hexagonal dinickel phosphide was studied in LAK, where its density of states within about 0.4 eV of the Fermi level equals 0.505 states/eV per atom.

A substitutional F impurity at the O site (F(O)) (site 2 of 2) in rhombohedral Li1 Na1 Nb2 O6 (space group R3, No. 146) (16.7% F doping) was studied in r²SCAN, where its calculated widest gap near the Fermi level equals 3.524 eV and its calculated gap between filled and empty levels equals 0.000 eV.

Within r²SCAN, orthorhombic Cd1 Na2 O4 Si1 (space group C222₁, No. 20) is found to have a lattice constant a of 7.831 Å, a lattice constant b of 8.204 Å and a lattice constant c of 7.039 Å.

monoclinic As1 Ga1 In1 Sb1 (space group Cm, No. 8) was studied in vdW-DF (remark: doubtful: it includes the strain energy of another functional's geometry), where its energy of formation equals -0.13 eV/atom.

cubic Mg1 O8 Rh4 Zn1 (space group F-43m, No. 216) was studied in PBEsol+U, where its calculated widest gap near the Fermi level equals 0.816 eV and its calculated gap between filled and empty levels equals 0.816 eV.

rhombohedral Cd1 Hg1 (11-20) (space group R-3m, No. 166) (10.6 Å thick film) was studied in GGA-PBE, where its surface energy equals 0.28 J/m2.

Within GGA-PBEsol, a substitutional In impurity at the Cd site (In(Cd)) in cadmium telluride (on 1 of 16 sublattice sites) is found to have a lattice constant a of 6.524 Å, a mean distance from the doped site to its 4 nearest neighbours of 2.918 Å and a change in volume per atom of 1.292 %.

Within GGA-PBE, a neutral vacancy on the Bi sublattice (V(Bi)) (next to 4 Se and 2 Te) in a sheet of Bi1 Sb1 Se1 Te2 (20-atom supercell) is found to have a height between the outermost atoms of 7.509 Å, a mean outward shift of the defect site's first shell of neighbours of -0.066 Å and a largest shift of a host atom of 0.765 Å.